compound; symmetry; system; theory; result
Mo2ReS5Se; Cm; sheet, 1 layer; PBE+D3(BJ); "average nearest-neighbor distance 2.405 Å; thickness t measured between outermost atomic centres 3.286 Å; lattice constant a 3.213 Å; lattice constant b 16.44 Å"
lautite (CuAsS); -; (010) surface, 7.7 Å thick layer; r2SCAN meta-GGA; electron work function 5.17 eV
ordered Mg0.5Zn0.5O; P3m1, #156; neutral Zn vacancy defect, (0001) biaxial strain ε = +2%, 36-atom cell, relative to the pure elements; PET-OMat-S (machine-learned potential); energy of formation 5.51 eV
Si3GeN4O2; P1; -; DFT (PBEsol); atomic volume 12.4 Å³/atom
SbFeO3; R3c, #161; -; WC; maximum local spin moment 3.572 μ_B
Zr3Ti4PdSi8; Pm, #6; Sc atom occupying a Ti lattice site (site 1 of 4), dopant: Sc, 25%; DFT (PBE); "lattice constant a 8.549 Å; lattice constant b 3.712 Å; unit cell dimension c 8.659 Å; average nearest-neighbor distance at the 7-coordinate dopant site 2.751 Å; ΔV_atom/V_atom 2.179 %"
ordered HgS0.25Te0.75; Fmm2, #42; -; PBE+D3(BJ); atomic volume 31.6 Å³/atom
Pt3Au2Cu; C2/m, #12; (100) surface, 8.5 Å thick layer; DFT (PBEsol); "average nearest-neighbor distance 2.656 Å; slab thickness between the outermost nuclei 7.106 Å; shortest interatomic distance d_min 2.626 Å"
CsKNO8I; I-4m2, #119; -; DFT-LDA; formation energy per atom -0.69 eV/atom
Hf2CN; R-3m, #166; -0.5% biaxial strain in the (0001) plane ({111} of the parent cubic lattice); DFT (PBEsol); density of states within about 0.4 eV of the Fermi energy 0.230 states/eV per atom
ordered KSnAs0.5Sb0.5; P3m1, #156; -; DFT (PBE); "G_H 13.51 GPa; Young's modulus E in the Hill approximation 33.77 GPa; elastic tensor component C11 45.55 GPa; elastic tensor component C12 14.56 GPa; elastic tensor component C13 13.15 GPa"
In2GaAsP2; Cc; -; PET-MAD-S 1.6 (machine-learned potential); atomic volume 24.6 Å³/atom